Compound & Case & Theory & Remark & Ni 2p3/2 relative binding energy (substrate line set to zero) [eV] \\
\hline
clean (010) face of orthorhombic NiSi (Pnma, shortest axis b) & surface Ni atom (bonded to H and 4 Si, and to Si of the adsorbate; 0.1 Å above the adsorbate-free surface's top heavy atom) beside reacted SiH3 (split into SiH2 (on Ni and Si) and H (on Si)), surface coverage 0.89 nm⁻² & PBEsol ΔSCF on r²SCAN+rVV10 geometries & its lab check passed, but had no case like this; the thin slab distorts; the surface is metastable, as it has a lower form; other products may be lower & -0.66 \\